First-principles data

MgSO₄ (space group Cmcm, #63), (001) biaxial strain, ε = -1% / rev-vdW-DF2 / average electron effective mass 0.49 m_0
ordered Ba₀.₅Sr₀.₅Hf₀.₅Ti₀.₅O₃ (space group Pmm2, #25) / PBE / average electron effective mass 0.70 m_0
zinc-blende CdS (space group F4̄3m, #216), at 1 GPa / PBEsol / average electron effective mass 0.11 m_0; vs experiment: CdS (P63mc) at ambient pressure: electron mass = 0.2 m_e (at Γ)
Li₆NCl₃ (space group I4/m, #87), constrained to the Li₆NBr₃ lattice / PBEsol+D3(BJ) / average electron effective mass 0.40 m_0
h-BN, +2.4% biaxial strain parallel to (0001), zero out-of-plane strain / LDA (VWN) / average electron effective mass 0.50 m_0
ZnLaScO₄ (space group I4mm, #107) / PBEsol / average electron effective mass 0.66 m_0
Zn₃SSe₂ (space group Imm2, #44) / PBEsol / average electron effective mass 0.11 m_0
ordered MoS₁.₅Se₀.₅ (space group P3m1, #156), applied [112̄0]–[0001] shear of +3.6% / LDA (remark: doubtful) / average electron effective mass 0.53 m_0
ordered In₀.₂₅Ga₀.₅Al₀.₂₅As (space group Cm, #8) / TASK (remark: doubtful) / average electron effective mass 0.11 m_0
HfZrSnO₆ (space group P3m1, #156), at 2.5 GPa / PBE / average electron effective mass 0.69 m_0
MgO (space group P4₂/mnm, #136) / GLLB-SC / average electron effective mass 0.45 m_0
SnHfSiO₆ (space group P1, #1) / PBEsol / average electron effective mass 0.61 m_0
ordered Al₀.₅InGa₀.₅O₃ (space group R3, #146) / vdW-DF-cx / average electron effective mass 0.21 m_0
Mg₄Ta₂S₉ (space group P3̄c1, #165) / PBEsol / average electron effective mass 0.47 m_0
ordered Zr₀.₅Ti₀.₅O₂ (space group P4̄m2, #115), at 5 GPa / TPSS (remark: doubtful) / average electron effective mass 1.04 m_0
SnSi₆C₇ (space group R3m, #160), (112̄0) biaxial strain, ε = +1% / GFN1-xTB (tight binding) (remark: doubtful) / average electron effective mass 0.75 m_0
BaPbZr₂O₆ (space group I4̄2m, #121) / PBEsol (remark: doubtful) / average electron effective mass 0.48 m_0
InBNAs (space group P-6m2) / vdW-DF-cx (remark: doubtful) / average electron effective mass 0.19 m_0
clinopyroxene MgGeO₃, +3.6% [001] uniaxial strain / LDA / average electron effective mass 0.34 m_0
Ba3SrTa2O9 (space group P-3m1), -1% biaxial strain in the (11-20) plane / PBEsol / average electron effective mass 0.66 m_0
NbVO₅ (space group Cm, #8), -3.6% biaxial strain parallel to (001), zero out-of-plane strain / PBEsol / average electron effective mass 1.38 m_0
ordered Ge₀.₃Si₀.₇ (space group Imm2, #44) / r²SCAN / average electron effective mass 0.25 m_0
In₄AlGaSe₃S₃ (space group Cm, #8), at 1.5 GPa / PBE+D3(BJ) / average electron effective mass 0.30 m_0
NaAgBr₂ (space group P3m1, #156) / LDA (VWN) / average electron effective mass 0.26 m_0
ordered K₀.₅Li₀.₅NbO₃ (space group R3, #146) / PBE (remark: doubtful: the result may have an error that comes from the set-up or the analysis) / average electron effective mass 1.14 m_0
ScCu₂GaO₄ (space group C2/m, #12) / PBEsol / average electron effective mass 0.48 m_0
TlF, atomically thin sheet / vdW-DF-cx / average electron effective mass 0.37 m_0
SrAl2HfO6 (space group P4/mmm) / PBE / average electron effective mass 0.58 m_0
Al₂SbPO₈ (space group P222, #16) / PBE+D3(BJ) / average electron effective mass 0.71 m_0
ordered YIn₀.₅Ga₀.₅O₃ (space group P6̄m2, #187) / r²SCAN / average electron effective mass 0.41 m_0
MoSSe (space group P6₃mc, #186) / PBE+D3(BJ) / average electron effective mass 0.55 m_0
PbSi2N4 (space group P21/m) / PBE / average electron effective mass 0.43 m_0